First-principles data

* reaction Ru(chd)(CO)3* → Ru(CO)3* + chd* on Ru(0001) precovered with 3.8 CO per nm², 1.59 nm² cell, chd: 1,3-cyclohexadiene: rev-vdW-DF2 (remark: this method missed its lab check on clean surfaces' barriers; only an estimate, as no saddle converged) activation energy from the adsorbed reactant 1.64 eV, transition-state level on the energy profile, with the gas-phase reactant as zero -2.14 eV
* reaction H2* → 2 H* on Al-terminated RuAl(100) precovered with 5.6 I per nm², surface cell area 1.07 nm²: RPBE//rev-vdW-DF2 (remark: a stray imaginary mode, so a lower structure may lie near) activation energy from the adsorbed reactant 1.10 eV
* MoO2F2(a) → MoOF2(a) + O(a) on the Mo(110) surface with a preadsorbed silicon density of 10.7 atoms/nm², surface cell area 1.12 nm²: RPBE//rev-vdW-DF2 (remark: the surface itself rearranges; an adsorbed state may be short-lived; the barrier may be too high, as the path starts above the reactants' lowest state) activation energy from the adsorbed reactant 1.12 eV
* the reaction Ir(acac)3* → Ir(CH3C(O)CC(CH3)O)(acac)2* + H* on Ir(111) precovered with 3.1 C2H5 per nm², 1.61 nm² cell, acac: acetylacetonate: rev-vdW-DF2 (remark: this method missed its lab check on clean surfaces' barriers; the barrier may be too high, as the path starts above the reactants' lowest state) activation energy from the adsorbed reactant 0.71 eV, transition-state energy relative to that on the clean surface, both referenced to the gas phase 1.12 eV
* elementary step Al(N(CH3)2)2I(ads) → Al(N(CH3)2)2(ads) + I(ads) on ZrAl3(110) (D0₂₃ structure, Al termination): RPBE//rev-vdW-DF2 activation energy from the adsorbed reactant 0.28 eV, transition-state level on the energy profile, with the gas-phase reactant as zero -1.23 eV
* Rh(acac)(CO)2(a) → Rh(acac)(CO)(a) + CO(a) over Rh(211) carrying a preadsorbed Al layer of 5.6 per nm², 1.78 nm² cell, acac: acetylacetonate: r²SCAN+rVV10//rev-vdW-DF2 (remark: the same calculation in rev-vdW-DF2 missed its lab check on clean surfaces' barriers; it may split as it lands; the slab's lower magnetic state isn't used) activation energy from the adsorbed reactant 0.17 eV
* the reaction MoO2Br2* → MoO2Br* + Br* on Si-terminated tetragonal MoSi2(112) precovered with 19.4 Mo per nm², 1.24 nm² cell: r²SCAN+rVV10//rev-vdW-DF2 (remark: the same calculation in rev-vdW-DF2 missed its lab check on clean surfaces' barriers; the surface itself rearranges; an adsorbed state may be short-lived; it may split as it lands; the layer rearranges into a lower form than its reference; only an estimate, as no saddle converged) activation energy from the adsorbed reactant 0.33 eV
* reaction Al(CH3CH(CH2)CH3)2(Cp)* → Al(CH3CH(CH2)CH3)(Cp)* + CH3CH(CH2)CH3* on Al/Cu-terminated η2-CuAl(001) (axes b < c < a): RPBE//rev-vdW-DF2 (remark: an adsorbate's ring lies on the surface, and has nearly left its metal; the reactant is unbound in this method, so this means little; the top lies below the separated reactants or products) activation energy from the adsorbed reactant -0.11 eV
* fragmentation of adsorbed CH3CH(CH3)NCHCHNC(CH3)CH3 into CH3C(CH3)NCHCH and CH3CH(CH3)N adspecies on Al-terminated Ni2Al3(10-11): r²SCAN+rVV10//rev-vdW-DF2 (remark: the same calculation in rev-vdW-DF2 missed its lab check) activation energy from the adsorbed reactant 1.23 eV
* reaction Ni(CH2CHCH)(Cp)* → Ni(Cp)* + CH2CHCH* on Ni/Si-terminated NiSi(010) (axes b < a < c): optB88-vdW//rev-vdW-DF2 (remark: the same calculation in rev-vdW-DF2 missed its lab check; an adsorbate's ring lies on the surface, and has nearly left its metal) activation energy from the adsorbed reactant 0.59 eV
* Ni(CO)4* → Ni(CO)3* + CO* on CH3-precovered (5.3 nm⁻²) Al/Ni-terminated NiAl(110), surface cell area 0.94 nm²: optB88-vdW//rev-vdW-DF2 (remark: the same calculation in rev-vdW-DF2 missed its lab check on clean surfaces' barriers) activation energy from the adsorbed reactant 0.13 eV
* SiH4* → SiH3* + H* step on Ni-terminated δ-Ni2Si(100), indexed with b < a < c, at an Cl precoverage of 5.7 nm⁻², surface cell area 1.05 nm²: r²SCAN+rVV10//rev-vdW-DF2 (remark: the same calculation in rev-vdW-DF2 missed its lab check on clean surfaces' barriers) activation energy from the adsorbed reactant 0.35 eV, activation energy of the reverse reaction from the separately adsorbed products 0.55 eV, transition-state level on the energy profile, with the gas-phase reactant as zero -1.39 eV, transition-state energy relative to that on the clean surface, both referenced to the gas phase 0.47 eV
* surface reaction CH2NH* → CH2N* + H* over θ-CuAl2(101) (Al/Cu termination): optB88-vdW//rev-vdW-DF2 (remark: the same calculation in rev-vdW-DF2 missed its lab check) activation energy from the adsorbed reactant 1.24 eV, transition-state level on the energy profile, with the gas-phase reactant as zero -0.47 eV
* HN(CH3)2* → N(CH3)2* + H* on Co/Si-terminated CoSi2(110): optB88-vdW//rev-vdW-DF2 (remark: the same calculation in rev-vdW-DF2 missed its lab check) activation energy from the adsorbed reactant 1.05 eV, transition-state level on the energy profile, with the gas-phase reactant as zero -0.26 eV
* Ta(CH3)2(NH2)Cl2* → Ta(CH3)2Cl2* + NH2* on the N-terminated ε-TaN(10-11) surface: r²SCAN+rVV10//rev-vdW-DF2 (remark: the same calculation in rev-vdW-DF2 missed its lab check; a bond is so stretched that an adsorbate may be little more than its pieces) activation energy from the adsorbed reactant 0.36 eV
* reaction ScCp2* → Sc(Cp)* + (Cp)* on Sc/Si-terminated ScSi(010) (axes c < a < b): RPBE//rev-vdW-DF2 (remark: DFT didn't follow the whole path) activation energy from the adsorbed reactant 1.05 eV
* ZrBr* scission (→ Zr* + Br*) on ZrSi2(021), Si-terminated, with lattice parameters c < a < b: RPBE//rev-vdW-DF2 activation energy from the adsorbed reactant 1.42 eV
* the reaction SiH3F* → SiH3* + F* on Si/Ti-terminated Ti5Si3(0001): r²SCAN+rVV10//rev-vdW-DF2 (remark: the same calculation in rev-vdW-DF2 missed its lab check; run without spin, with rev-vdW-DF2's change with spin added; the program warned about an electronic state; it probably has a faster way to split) activation energy from the adsorbed reactant 0.40 eV, transition-state level on the energy profile, with the gas-phase reactant as zero -2.33 eV
* reaction Ti(cyclo[CCHCHCHCH])(CH3)2(Cp)* → Ti(CH3)2(Cp)* + cyclo[CCHCHCHCH]* on Si-terminated TiSi(210) (axes b < c < a): RPBE//rev-vdW-DF2 (remark: an adsorbate's ring lies on the surface, and has nearly left its metal) activation energy from the adsorbed reactant 1.11 eV
* reaction SiH3N(CH3)2* → SiH2N(CH3)2* + H* on Si-terminated IrSi(011) (axes b < a < c) precovered with 2.5 CH2CHCH2 per nm², surface cell area 1.57 nm²: optB88-vdW//rev-vdW-DF2 (remark: the same calculation in rev-vdW-DF2 missed its lab check on clean surfaces' barriers; the layer rearranges into a higher form than its reference, and a lower one may exist; it may split as it lands) activation energy from the adsorbed reactant 0.15 eV